Simulation summary

With HSE06+D3(BJ), we obtain for BiSbSTeSe (space group Cm, No. 8) (remark: doubtful: it includes the strain energy of another functional's geometry) a mixing energy relative to BiSbSTe2 and BiSbSSe2 in the Cm structure of -5.268 meV atom⁻¹.